First-principles data

* Ru$_{2}$Sn$_{3}$Ti$_{3}$ [P-62m], (10-10) surface, 6.3 Å slab: hybrid DFT (HSE06) workfunction 4.27 eV
* CaIrRuSi$_{2}$ [I-4m2], (100) surface, 6.2 Å slab: rev-vdW-DF2 workfunction 4.43 eV